Compound, Space group, Method, Result
Hf3O3N2, Cmc21, r2SCAN, longitudinal piezoelectric e constant maximised over direction 0.87 C/m2; maximum longitudinal piezoelectric strain coefficient 2.9 pC/N; highest piezoelectric d constant for shear deformation 2.6 pC/N; absolute value of the hydrostatic piezoelectric charge coefficient 2.6 pC/N; max. longitudinal piezo voltage constant g 15.2 mV m/N; largest electromechanical coupling k_t² 1.3 %
Mn(BH4)2, P-4n2, r2SCAN and HSE06, "longitudinal piezoelectric e constant maximised over direction 0.02 C/m2; absolute value of the hydrostatic piezoelectric charge coefficient 0.0 pC/N; largest electromechanical coupling k_t² 0.0 %; maximum thickness-shear-mode (TSM) coupling coefficient k² 0.1 %; highest e31,f under substrate clamping 0.03 C/m2; largest energy harvesting figure of merit e31,f²/ε 0.03 GPa"
lanthanum titanium tantalum oxide (LaTiTaO₆), "Pna2₁, No. 33", r2SCAN, longitudinal piezoelectric e constant maximised over direction 3.42 C/m2; maximum longitudinal piezoelectric strain coefficient 10.9 pC/N; highest piezoelectric d constant for shear deformation 11.8 pC/N; absolute value of the hydrostatic piezoelectric charge coefficient 6.0 pC/N; max. longitudinal piezo voltage constant g 8.1 mV m/N; largest electromechanical coupling k_t² 2.4 %
B3 BeSe, -, r2SCAN, longitudinal piezoelectric e constant maximised over direction 0.31 C/m2; maximum longitudinal piezoelectric strain coefficient 2.2 pC/N; highest piezoelectric d constant for shear deformation 3.8 pC/N; absolute value of the hydrostatic piezoelectric charge coefficient 0.0 pC/N; max. longitudinal piezo voltage constant g 32.3 mV m/N; largest electromechanical coupling k_t² 0.8 %
magnesium mercury sulfide (MgHg₄S₅), "I4̄m2, No. 119", r2SCAN+rVV10 and r2SCAN, longitudinal piezoelectric e constant maximised over direction 0.73 C/m2; maximum longitudinal piezoelectric strain coefficient 16.9 pC/N; highest piezoelectric d constant for shear deformation 30.9 pC/N; absolute value of the hydrostatic piezoelectric charge coefficient 0.0 pC/N; max. longitudinal piezo voltage constant g 100 mV m/N; largest electromechanical coupling k_t² 3.8 %
mercury cadmium telluride (HgCdTe₂), "Cm, No. 8", r2SCAN+rVV10 and r2SCAN, longitudinal piezoelectric e constant maximised over direction 0.11 C/m2; maximum longitudinal piezoelectric strain coefficient 2.9 pC/N; highest piezoelectric d constant for shear deformation 5.0 pC/N; absolute value of the hydrostatic piezoelectric charge coefficient 0.0 pC/N; max. longitudinal piezo voltage constant g 19.5 mV m/N; largest electromechanical coupling k_t² 0.1 %
beryllium zinc tin arsenide (BeZnSn₂As₄), "I4̄, No. 82", r2SCAN, longitudinal piezoelectric e constant maximised over direction 0.09 C/m2; maximum longitudinal piezoelectric strain coefficient 0.9 pC/N; highest piezoelectric d constant for shear deformation 1.6 pC/N; absolute value of the hydrostatic piezoelectric charge coefficient 0.0 pC/N; max. longitudinal piezo voltage constant g 6.9 mV m/N; largest electromechanical coupling k_t² 0.0 %
magnesium tin nitride (MgSnN₂), "I4̄2d, No. 122", r2SCAN, longitudinal piezoelectric e constant maximised over direction 0.67 C/m2; maximum longitudinal piezoelectric strain coefficient 3.3 pC/N; highest piezoelectric d constant for shear deformation 6.7 pC/N; absolute value of the hydrostatic piezoelectric charge coefficient 0.0 pC/N; max. longitudinal piezo voltage constant g 37.9 mV m/N; largest electromechanical coupling k_t² 1.9 %
SbO₂F, "Cc, No. 9", r2SCAN, longitudinal piezoelectric e constant maximised over direction 0.49 C/m2; maximum longitudinal piezoelectric strain coefficient 5.6 pC/N; highest piezoelectric d constant for shear deformation 10.4 pC/N; absolute value of the hydrostatic piezoelectric charge coefficient 0.7 pC/N; max. longitudinal piezo voltage constant g 45.1 mV m/N; largest electromechanical coupling k_t² 1.2 %
Ba4Bi2O, I4mm, r2SCAN+rVV10 and r2SCAN, longitudinal piezoelectric e constant maximised over direction 0.73 C/m2; maximum longitudinal piezoelectric strain coefficient 17.3 pC/N; highest piezoelectric d constant for shear deformation 15.4 pC/N; absolute value of the hydrostatic piezoelectric charge coefficient 9.0 pC/N; max. longitudinal piezo voltage constant g 97.8 mV m/N; largest electromechanical coupling k_t² 5.9 %
molybdenum oxide (MoO₃), "Pc, No. 7", r2SCAN, longitudinal piezoelectric e constant maximised over direction 4.34 C/m2; maximum longitudinal piezoelectric strain coefficient 170 pC/N; highest piezoelectric d constant for shear deformation 346 pC/N; absolute value of the hydrostatic piezoelectric charge coefficient 16.5 pC/N; max. longitudinal piezo voltage constant g 182 mV m/N; largest electromechanical coupling k_t² 66.2 %
Sr₉As₄S₁₅, "R3m, No. 160", r2SCAN+rVV10 and r2SCAN, longitudinal piezoelectric e constant maximised over direction 0.43 C/m2; maximum longitudinal piezoelectric strain coefficient 8.4 pC/N; highest piezoelectric d constant for shear deformation 10.0 pC/N; absolute value of the hydrostatic piezoelectric charge coefficient 2.9 pC/N; max. longitudinal piezo voltage constant g 90.9 mV m/N; largest electromechanical coupling k_t² 3.0 %
BaGe₂As₂, "P4₂mc, No. 105", r2SCAN+rVV10 and r2SCAN, longitudinal piezoelectric e constant maximised over direction 0.03 C/m2; maximum longitudinal piezoelectric strain coefficient 0.3 pC/N; highest piezoelectric d constant for shear deformation 1.2 pC/N; absolute value of the hydrostatic piezoelectric charge coefficient 0.7 pC/N; max. longitudinal piezo voltage constant g 1.9 mV m/N; largest electromechanical coupling k_t² 0.0 %
Cu2Al2TeSe3, C2, r2SCAN, longitudinal piezoelectric e constant maximised over direction 0.03 C/m2; maximum longitudinal piezoelectric strain coefficient 0.4 pC/N; highest piezoelectric d constant for shear deformation 0.9 pC/N; absolute value of the hydrostatic piezoelectric charge coefficient 0.1 pC/N; max. longitudinal piezo voltage constant g 5.2 mV m/N; largest electromechanical coupling k_t² 0.0 %
Cu₂CdSiS₄, "Pmn2₁, No. 31", r2SCAN, longitudinal piezoelectric e constant maximised over direction 0.36 C/m2; maximum longitudinal piezoelectric strain coefficient 3.9 pC/N; highest piezoelectric d constant for shear deformation 6.1 pC/N; absolute value of the hydrostatic piezoelectric charge coefficient 0.6 pC/N; max. longitudinal piezo voltage constant g 45.3 mV m/N; largest electromechanical coupling k_t² 1.0 %
tantalum vanadium molybdenum oxide (TaV₂MoO₆), "R3, No. 146", r2SCAN+U and HSE06, longitudinal piezoelectric e constant maximised over direction 0.79 C/m2; maximum longitudinal piezoelectric strain coefficient 4.2 pC/N; highest piezoelectric d constant for shear deformation 8.0 pC/N; absolute value of the hydrostatic piezoelectric charge coefficient 1.8 pC/N; max. longitudinal piezo voltage constant g 30.3 mV m/N; largest electromechanical coupling k_t² 1.5 %
Al₂GeTe, "I4̄2d, No. 122", r2SCAN+rVV10 and r2SCAN, longitudinal piezoelectric e constant maximised over direction 0.21 C/m2; maximum longitudinal piezoelectric strain coefficient 2.6 pC/N; highest piezoelectric d constant for shear deformation 4.5 pC/N; absolute value of the hydrostatic piezoelectric charge coefficient 0.0 pC/N; max. longitudinal piezo voltage constant g 23.3 mV m/N; largest electromechanical coupling k_t² 0.4 %
SrAlSi₅O₂N₇, "P1, No. 1", r2SCAN, "longitudinal piezoelectric e constant maximised over direction 2.35 C/m2; max. longitudinal piezo voltage constant g 125 mV m/N; largest electromechanical coupling k_t² 12.0 %; maximum thickness-shear-mode (TSM) coupling coefficient k² 36.0 %; highest e31,f under substrate clamping 3.93 C/m2; largest energy harvesting figure of merit e31,f²/ε 73.1 GPa"
barium aluminum telluride (BaAl₂Te₄), "I422, No. 97", r2SCAN+rVV10 and r2SCAN, longitudinal piezoelectric e constant maximised over direction 0.00 C/m2; maximum longitudinal piezoelectric strain coefficient 0.0 pC/N; highest piezoelectric d constant for shear deformation 4.3 pC/N; absolute value of the hydrostatic piezoelectric charge coefficient 0.0 pC/N; max. longitudinal piezo voltage constant g 0.0 mV m/N; largest electromechanical coupling k_t² 0.0 %
In3PO4, P63, r2SCAN, longitudinal piezoelectric e constant maximised over direction 0.12 C/m2; maximum longitudinal piezoelectric strain coefficient 3.0 pC/N; highest piezoelectric d constant for shear deformation 4.0 pC/N; absolute value of the hydrostatic piezoelectric charge coefficient 0.3 pC/N; max. longitudinal piezo voltage constant g 16.9 mV m/N; largest electromechanical coupling k_t² 0.1 %
Zn₄SeS₃, "R3m, No. 160", r2SCAN, longitudinal piezoelectric e constant maximised over direction 0.12 C/m2; maximum longitudinal piezoelectric strain coefficient 1.2 pC/N; highest piezoelectric d constant for shear deformation 1.9 pC/N; absolute value of the hydrostatic piezoelectric charge coefficient 0.2 pC/N; max. longitudinal piezo voltage constant g 15.3 mV m/N; largest electromechanical coupling k_t² 0.1 %
barium mercury sulfide (BaHgS₂), "Pmc2₁, No. 26", r2SCAN+rVV10 and r2SCAN, longitudinal piezoelectric e constant maximised over direction 0.52 C/m2; maximum longitudinal piezoelectric strain coefficient 13.2 pC/N; highest piezoelectric d constant for shear deformation 26.7 pC/N; absolute value of the hydrostatic piezoelectric charge coefficient 4.4 pC/N; max. longitudinal piezo voltage constant g 90.4 mV m/N; largest electromechanical coupling k_t² 3.0 %
zinc sulfide (ZnS), "P3m1, No. 156", r2SCAN, longitudinal piezoelectric e constant maximised over direction 0.16 C/m2; maximum longitudinal piezoelectric strain coefficient 1.7 pC/N; highest piezoelectric d constant for shear deformation 3.0 pC/N; absolute value of the hydrostatic piezoelectric charge coefficient 0.3 pC/N; max. longitudinal piezo voltage constant g 22.1 mV m/N; largest electromechanical coupling k_t² 0.2 %
strontium tin sulfide (Sr₃SnS₄), "Pmm2, No. 25", r2SCAN+rVV10 and r2SCAN, longitudinal piezoelectric e constant maximised over direction 0.78 C/m2; maximum longitudinal piezoelectric strain coefficient 7.8 pC/N; highest piezoelectric d constant for shear deformation 16.1 pC/N; absolute value of the hydrostatic piezoelectric charge coefficient 3.4 pC/N; max. longitudinal piezo voltage constant g 53.4 mV m/N; largest electromechanical coupling k_t² 2.3 %
gallium aluminum nitride (GaAlN₂), "P3m1, No. 156", r2SCAN, longitudinal piezoelectric e constant maximised over direction 1.03 C/m2; maximum longitudinal piezoelectric strain coefficient 3.3 pC/N; highest piezoelectric d constant for shear deformation 4.5 pC/N; absolute value of the hydrostatic piezoelectric charge coefficient 0.2 pC/N; max. longitudinal piezo voltage constant g 36.5 mV m/N; largest electromechanical coupling k_t² 3.0 %
Sr₄BiNTe, "I4mm, No. 107", r2SCAN+rVV10 and r2SCAN, longitudinal piezoelectric e constant maximised over direction 0.99 C/m2; maximum longitudinal piezoelectric strain coefficient 22.9 pC/N; highest piezoelectric d constant for shear deformation 24.3 pC/N; absolute value of the hydrostatic piezoelectric charge coefficient 1.5 pC/N; max. longitudinal piezo voltage constant g 139 mV m/N; largest electromechanical coupling k_t² 9.5 %
Cd₅Te₄Se, "P3m1, No. 156", r2SCAN+rVV10 and r2SCAN, longitudinal piezoelectric e constant maximised over direction 0.18 C/m2; maximum longitudinal piezoelectric strain coefficient 4.6 pC/N; highest piezoelectric d constant for shear deformation 8.8 pC/N; absolute value of the hydrostatic piezoelectric charge coefficient 0.3 pC/N; max. longitudinal piezo voltage constant g 50.6 mV m/N; largest electromechanical coupling k_t² 0.5 %
Zn₂GaO₂N, "Cmc2₁, No. 36", r2SCAN, longitudinal piezoelectric e constant maximised over direction 0.92 C/m2; maximum longitudinal piezoelectric strain coefficient 5.6 pC/N; highest piezoelectric d constant for shear deformation 8.9 pC/N; absolute value of the hydrostatic piezoelectric charge coefficient 0.9 pC/N; max. longitudinal piezo voltage constant g 54.8 mV m/N; largest electromechanical coupling k_t² 3.1 %
YAsS₃, "Ama2, No. 40", r2SCAN+rVV10 and r2SCAN, longitudinal piezoelectric e constant maximised over direction 0.13 C/m2; maximum longitudinal piezoelectric strain coefficient 3.9 pC/N; highest piezoelectric d constant for shear deformation 10.1 pC/N; absolute value of the hydrostatic piezoelectric charge coefficient 3.2 pC/N; max. longitudinal piezo voltage constant g 48.1 mV m/N; largest electromechanical coupling k_t² 1.0 %
MgSnAsP, I212121, r2SCAN+rVV10 and r2SCAN, longitudinal piezoelectric e constant maximised over direction 0.12 C/m2; maximum longitudinal piezoelectric strain coefficient 1.7 pC/N; highest piezoelectric d constant for shear deformation 3.0 pC/N; absolute value of the hydrostatic piezoelectric charge coefficient 0.0 pC/N; max. longitudinal piezo voltage constant g 16.9 mV m/N; largest electromechanical coupling k_t² 0.1 %
La3AgSnSe7, P63, r2SCAN+rVV10 and r2SCAN, longitudinal piezoelectric e constant maximised over direction 0.81 C/m2; maximum longitudinal piezoelectric strain coefficient 20.4 pC/N; highest piezoelectric d constant for shear deformation 24.7 pC/N; absolute value of the hydrostatic piezoelectric charge coefficient 0.1 pC/N; max. longitudinal piezo voltage constant g 111 mV m/N; largest electromechanical coupling k_t² 4.7 %
Ag₃Ge₅P₆, "I4̄3m, No. 217", r2SCAN, longitudinal piezoelectric e constant maximised over direction 0.13 C/m2; maximum longitudinal piezoelectric strain coefficient 1.3 pC/N; highest piezoelectric d constant for shear deformation 2.2 pC/N; absolute value of the hydrostatic piezoelectric charge coefficient 0.0 pC/N; max. longitudinal piezo voltage constant g 7.9 mV m/N; largest electromechanical coupling k_t² 0.1 %